First-principles data

r2SCAN run on intermetallic Mg3Zr2Ga3 (Pmmm, no. 47), neutral Mg vacancy (V_Mg) (site 2 of 3), 32-atom cell finished: mean outward relaxation of the nearest neighbours around the defect = -0.062 Å, largest displacement of a host atom = 0.095 Å